inward diffusion of O at the Ru(10-11) surface, the most weakly bound atom of an adsorbed layer of 15.1 O atoms/nm² (10 per cell), with the others left on the surface, from its most stable site on the surface to that up to 2.15 Å deep by BEEF-vdW + harmonic transition-state theory on rescaled rev-vdW-DF2 geometries and vibrations (remark: not checked against measurements; a lower route may have been missed; the highest saddle may be that of a move along the surface) => log₁₀(k/s⁻¹) at 200 °C -10.7, log₁₀(k/s⁻¹) at 300 °C -6.6, log₁₀(k/s⁻¹) at 400 °C -3.7